DFT results

Compound	Case	Theory	Remark	Result
amorphous Al2O3 with 7.2 OH per nm²	reaction O-H* + GaCl3 → O-GaCl2* + HCl, 1.11 nm² cell, gas at 10 Pa	transition-state theory on rev-vdW-DF2//r²SCAN+rVV10	this method missed its lab check on sticking probabilities; includes a surface proton's move; one patch of a glass that a learned potential made; other bonds change too; the saddle covers only part of the step; the slab has a lower form	lg(r_net / s⁻¹) per site, competing pathways excluded, T = 150 °C -1.6; lg(r_net / s⁻¹) per site, competing pathways excluded, T = 250 °C 1.0; lg(r_net / s⁻¹) per site, competing pathways excluded, T = 350 °C 2.7; lg(r_net / s⁻¹) per site, competing pathways excluded, T = 450 °C 3.0
hydroxylated m-ZrO2(-111) slab carrying 4.5 bridging OH per nm²	tetrakis(dimethylamido)zirconium adsorbed on a full inhibitor layer of aniline (bound by aniline + OH* → C6H6N* + H2O; 2.3 per nm²), simulation cell cross-section 1.33 nm²	ωB97M-V//r²SCAN+rVV10	not checked against measurements	E_ads of the molecule (negative = bound) -1.09 eV
pristine cubic TaN(100), distorted	reaction Hacac → C5H8O2* (in which its C bonds to the surface's N; Hacac = acetylacetone (enol)), 1.54 nm² slab cell, gas phase at 10 Pa	transition-state theory on r²SCAN+rVV10	this method missed its lab check on sticking probabilities; a structure isn't fully relaxed; the ideal slab's distortion is peculiar to this cell; with estimated vibrations	log10(ν / s⁻¹) of the reaction out of the adsorbed state at 250 °C 13.2; base-10 logarithm of the unimolecular rate constant from the adsorbed state in s⁻¹ at 250 °C -4.2
a-HfO2 with a surface OH coverage of 6.7 per nm²	reaction O-[C8H11O2Si]* + HfCp(NMe2)3 → O-Hf(C5H5)(NMe2)2* + [C8H11O2Si]NMe2* (HfCp(NMe2)3 = (cyclopentadienyl)tris(dimethylamido)hafnium) at a full inhibitor layer of trimethoxy(phenyl)silane (bound by SiPh(OMe)3 + H* → SiC8H11O2* + CH4O; 2.5 per nm²), less one molecule per cell,, simulation cell cross-section 1.19 nm²	optB88-vdW//r²SCAN+rVV10	not checked against measurements; a spectator ligand has slipped on or left its metal; one patch of a glass that a learned potential made; other bonds change too; the reference layer relaxed to a lower form	energy change of reaction from isolated reactants to adsorbed products 0.41 eV
bare TiN(100)	reaction [C6H6N]* + TiI4 → I* + [C6H6N]TiI3* at a full inhibitor layer of aniline (bound by aniline → C6H6N* + ½ H2; 4.5 per nm²), less one molecule per cell,, 1.78 nm² cell, gas at 10 Pa	transition-state theory on r²SCAN+rVV10	not checked against measurements; with estimated vibrations	log10(ν / s⁻¹) of the reaction out of the adsorbed state at 400 °C 12.3; base-10 logarithm of the unimolecular rate constant from the adsorbed state in s⁻¹ at 400 °C 6.8
native oxide of Co metal (wurtzite CoO(0001) model, 5.7 bridging OH groups per nm²)	reaction O-H* + Ru(tmm)(CO)3 → O-Ru(CO)3(tmm·H)* (Ru(tmm)(CO)3 = tricarbonyl(trimethylenemethane)ruthenium) at a full inhibitor layer of butanethiol (bound by BuSH + OH* → C4H9S* + H2O; 5.7 per nm²), less one molecule per cell,, 1.40 nm² slab cell, gas phase at 10 Pa	transition-state theory on HSE06-D3(BJ)//r²SCAN+rVV10	not checked against measurements; a higher saddle may lie on the way; from a constrained structure, not a true saddle; other bonds change too; with estimated vibrations	lg(r_net / s⁻¹) per site, competing pathways excluded, T = 150 °C -34.9; lg(r_net / s⁻¹) per site, competing pathways excluded, T = 250 °C -28.4; lg(r_net / s⁻¹) per site, competing pathways excluded, T = 350 °C -24.0
bare (0001) face of ruthenium	reaction HfCl4 → HfCl4* (between the inhibitors) at a full inhibitor layer of (dimethylamino)dimethyl(octyl)silane (bound by SiMe2(nOct)(NMe2) → SiC12H28N* + ½ H2; 1.9 per nm²), simulation cell cross-section 1.57 nm²	optB88-vdW//r²SCAN+rVV10	not checked against measurements; the inhibitors move aside, over an unknown barrier	energy change of reaction from isolated reactants to adsorbed products -2.01 eV
amorphous MoO3 with 4.1 OH per nm² (a model of molybdenum's native oxide)	reaction O-[C5H5N]* + MoO2Cl2 → O-MoOCl2(O[C5H5N])* at a full inhibitor layer of pyridine (bound by pyridine → C5H4N* + H*; 2.0 per nm²), less one molecule per cell,, 1.46 nm² cell, gas at 10 Pa	transition-state theory on optB88-vdW//r²SCAN+rVV10	not checked against measurements; a lower path may exist; a structure isn't fully relaxed; from a constrained structure, not a true saddle; its electronic state is in doubt; one patch of a glass that a learned potential made; with estimated vibrations	base-10 logarithm of the unimolecular rate constant from the adsorbed state in s⁻¹ at 400 °C -5.8
amorphous WO3 with 4.1 OH per nm² (a model of tungsten's native oxide)	reaction O-H* + MoCl5 → O-MoCl4* + HCl at a full inhibitor layer of trimethoxy(propyl)silane (bound by Si(nPr)(OMe)3 + H* → SiC5H13O2* + CH4O; 2.0 per nm²), less one molecule per cell,, 1.46 nm² cell	r²SCAN+rVV10	not checked against measurements; from a constrained structure, not a true saddle; one patch of a glass that a learned potential made	ΔE‡ relative to the separated reactants 0.05 eV; reaction barrier from the adsorbed state 0.99 eV; shift of the transition-state energy by the inhibitor, inhibited less uninhibited surface, each at its best site 0.25 eV
bare (0001) face of cobalt	reaction Hf(MeCp)2Me2 → Hf(MeCp)2Me* + Me* (Hf(MeCp)2Me2 = dimethylbis(methylcyclopentadienyl)hafnium), simulation cell cross-section 1.47 nm²	RPBE//r²SCAN+rVV10	not checked against measurements	reaction energy to the adsorbed products relative to the separated reactants (annealed surface) 1.16 eV
hydroxylated wurtzite ZnO(0001) (5.6 bridging OH/nm²)	reaction O-H* + Ru(EtCp)2 → O-Ru(EtCp)* + EtCpH (Ru(EtCp)2 = bis(ethylcyclopentadienyl)ruthenium), 1.08 nm² slab cell, gas phase at 10 Pa	transition-state theory on HSE06-D3(BJ)//r²SCAN+rVV10	not checked against measurements; the polar slab has an unscreened field	Arrhenius desorption energy E_des of the gaseous product, T = 250 °C 0.92 eV; log10 k in s⁻¹ for the product desorption step at 250 °C 9.8
methylated amorphous SiO2 as a model for SiOCH, with 2.8 Si–CH3 nm⁻² and 1.4 OH nm⁻²	reaction O-H* + SiH(NMe2)3 → O-SiH(NMe2)2* + HNMe2 (SiH(NMe2)3 = tris(dimethylamino)silane) at a full inhibitor layer of (dimethylamino)trimethylsilane (bound by SiMe3(NMe2) + H* → SiC3H9* + C2H7N; 0.7 per nm²), 1.45 nm² slab cell, gas phase at 10 Pa	transition-state theory on HSE06-D3(BJ)//r²SCAN+rVV10	not checked against measurements; one patch of a glass that a learned potential made; the slab may have a lower form; with estimated vibrations	base-10 logarithm of the unimolecular rate constant from the adsorbed state in s⁻¹ at 250 °C -10.2
bare Ru(0001) versus β-Si3N4(0001) with 6.0 Cl and 6.0 NH per nm²	initial uptake of RuO4 with no inhibitor, p_precursor = 10 Pa	transition-state theory on r²SCAN+rVV10 (no better than guessing on published processes)	this method missed its lab check on sticking probabilities; first steps on ideal surfaces, not a film's selectivity; the limits are for a further step that takes 1 s or no time; this approach missed its lab check on selectivity; uptake on Ru(0001) may be too high; uptake on chlorinated Si3N4 may be too low	lower limit of log10 of the uptake rate on Ru(0001) over that on chlorinated Si3N4 (350 °C) 16.4; upper limit of log10 of the uptake rate on Ru(0001) over that on chlorinated Si3N4 (350 °C) 17.6
bare (111) face of platinum	reaction Ru(tmm)(CO)3 → C7H5O3Ru* + H* (by C-H scission; Ru(tmm)(CO)3 = tricarbonyl(trimethylenemethane)ruthenium) at a full inhibitor layer of 3-hexyne (bound by hexyne → C6H9* + ½ H2; 3.0 per nm²), simulation cell cross-section 1.67 nm²	rev-vdW-DF2//r²SCAN+rVV10	not checked against measurements; an unconfirmed saddle	ΔE‡ relative to the separated reactants 2.36 eV; reaction barrier from the adsorbed state 2.90 eV; shift of the transition-state energy by the inhibitor, inhibited less uninhibited surface, each at its best site 4.68 eV
bare (110) face of tungsten	reaction Si(OH)(OtBu)3 → Si(OH)(OtBu)2* + OtBu* (Si(OH)(OtBu)3 = tris(tert-butoxy)(hydroxy)silane) at a full inhibitor layer of (dimethylamino)trimethylsilane (bound by SiMe3(NMe2) → SiC5H14N* + ½ H2; 2.0 per nm²), less one molecule per cell,, 1.48 nm² slab cell, gas phase at 10 Pa	transition-state theory on rev-vdW-DF2//r²SCAN+rVV10	not checked against measurements; an unconfirmed saddle; with estimated vibrations	base-10 logarithm of the unimolecular rate constant from the adsorbed state in s⁻¹ at 250 °C -9.2
NH2/NH-terminated amorphous Si3N4 (4.3 NH2/nm², 4.3 NH/nm²)	reaction C8H18O3P* + H2 → OctPO3H2 + H* at a full inhibitor layer of octylphosphonic acid (bound by OctPO3H2 + NH2* → PC8H18O3* + NH3; 4.3 per nm²), simulation cell cross-section 1.16 nm²	ωB97M-V//r²SCAN+rVV10	r2SCAN+rVV10 missed its lab check on layers' densities and losses; its edge-sharing tetrahedra may be unusually reactive; one patch of a glass that a learned potential made; the slab has a lower form	ΔE‡ relative to the separated reactants 2.72 eV; largest Ea from a path minimum 2.53 eV; energy change of reaction from isolated reactants to adsorbed products 0.95 eV; net reaction energy with reactants and products at infinite separation 3.38 eV; byproduct desorption energy, E_des 2.42 eV